Simulation summary

| Formula | Symmetry | Theory | zz component of the S electric-field-gradient tensor in its principal axis system [×10²¹ V/m²] | (V$_{xx}$ − V$_{yy}$)/V$_{zz}$ at the S site | S quadrupolar coupling magnitude [MHz] | Highest pure quadrupole resonance frequency of sulfur [MHz] |
|---|---|---|---|---|---|---|
| C10H7F3N2O2S | P-1 | r2SCAN+rVV10 | -2.50 | 0.94 | 4.20 | 2.39 |